formula & space group & system & functional & remark & surface energy [J/m²] \\
\hline
Ag$_8$In$_7$TcTe$_8$Se$_8$ & C2 & (110) surface plane & r2SCAN+rVV10 & perhaps lowered by a distortion & 0.45 \\
Cu$_3$TaTe$_2$S$_2$ & Cmm2 & (110) surface plane & r2SCAN & may be polar & 0.58 \\
double perovskite Ba2ScTaO6 & Fm-3m & (210) surface & r2SCAN & - & 1.39 \\
Th$_5$Pd$_2$ & C2/c & (11$\bar{1}$) surface plane & r2SCAN & - & 1.17 \\
Ga$_3$AsTeSe$_2$ & Cm & (010) surface plane & r2SCAN+rVV10 & - & 0.52 \\
La$_3$RhO$_6$ & R$\bar{3}$ & (21$\bar{3}$4) surface plane & r2SCAN & - & 1.04 \\
SmNbN$_2$ & Pnma & (014) surface plane & r2SCAN & - & 1.84 \\
Sc$_7$Ir$_2$S$_2$ & Imm2 & (011) surface plane & r2SCAN & - & 0.96 \\
Sc2GaAl & Fm-3m & (100) surface & PBEsol & - & 1.61 \\
magnesium cadmium tungsten oxide Mg2CdWO6 & P2_1, no. 4 & (011) face & r2SCAN & - & 1.17 \\
Hf3Cu3N & Fd-3m & (311) surface & r2SCAN & - & 2.18 \\
LiCeZnAs2 & P3m1 & (0001) surface & r2SCAN+rVV10 & may be polar & 0.76 \\